Simulation summary

formula	space group	experiment	functional	result
CaAuO2	Cmce	-	DFT (r2SCAN)	E_f -1.71 eV/atom
Ti3Nb2CN4	C2/m	-	DFT (r2SCAN)	magnetic moment per atom 0.00 μB/atom
tetragonal AlBaSi	P4/nmm	-	rev-vdW-DF2	mean atomic volume 25.9 Å3/atom
monoclinic Al6As4O15	C2/c	-	DFT (r2SCAN)	compression modulus 78 GPa
Ni5O7	C2/m	-	r2SCAN+U	mass density 5.62 g/cm³; energy above the convex hull of competing phases 47 meV per atom
alpha-PbO2-type tin(IV) oxide	Pbcn	-	r2SCAN with independent particles and G0W0's gap, where absorption reaches 1 per μm	photon energy at which the absorption coefficient reaches 1 μm⁻¹ 3.73 eV
trigonal Sn2Ba	P-3m1	-	HSEsol	E_f -0.68 eV/atom
Nd2GeO5	P21/c	Nd2GeO5 (phase not stated): density 6.55 g/cm³	DFT (r2SCAN)	mass density 6.31 g/cm³